β-SiC, N<sub>C</sub> center, 3.7% N-doped / r²SCAN / calculated widest gap near the Fermi level 1.722 eV / calculated gap between filled and empty levels 0.000 eV; vs expt.: undoped SiC (3C, F-43m): band gap = 2.23 eV (300 K)
Cd<sub>3</sub>HgTe<sub>4</sub> (space group R3m), Bi<sub>Te</sub> center (site 4 of 4), substituted fraction x = 1/16 / AM05 (remark: doubtful: the moment doesn't fit the electron count, so bands are partly filled on this k-mesh) / net spin moment of the cell 0.554 μB / largest spin moment on one atom 0.189 μB
TaWN2 (space group P-6m2), (11-20) surface, 7.3 Å film / GGA-PBE / density of states within about 0.2 eV of the Fermi level 0.456 states/eV per atom
FeVS<sub>2</sub>Te<sub>2</sub> (space group Cm), two-dimensional (2D) nanosheet, number of layers: 2 / vdW-DF-C09 / density of states within about 0.2 eV of the Fermi level 0.450 states/eV per atom / spin polarisation near the Fermi level -0.54 % / largest spin moment on one atom 1.699 μB